N on O's site in amorphous In-Ga-Zn oxide (In:Ga:Zn = 1:1:4), at an O site originally bonded to Ga at 1.85 Å, Ga at 1.85 Å, Zn at 1.92 Å
functional: HISS
remark: a learned potential made the glass; not checked against measurements, and a related check on crystals missed; one site in one model
reaction energy of filling the O vacancy (negative if favourable) (from ½N2, charge 0 when empty and -1 when filled, Fermi level at the conduction band minimum): -1.19 eV
reaction energy of filling the O vacancy (negative if favourable) (from ½N2, charge +2 when empty and -1 when filled, Fermi level at the conduction band minimum): -2.06 eV

nitrogen substituting for oxygen in amorphous indium gallium oxide with In:Ga = 3:1, at an O site originally bonded to Ga at 1.89 Å, Ga at 1.98 Å, In at 2.15 Å, In at 2.45 Å
functional: HISS
remark: a learned potential made the glass; not checked against measurements, and a related check on crystals missed; one site in one model
reaction energy of filling the O vacancy (negative if favourable) (from ½N2, charge 0 when empty and -1 when filled, Fermi level at the conduction band minimum): -0.61 eV
reaction energy of filling the O vacancy (negative if favourable) (from ½N2, charge +2 when empty and -1 when filled, Fermi level at the conduction band minimum): 0.38 eV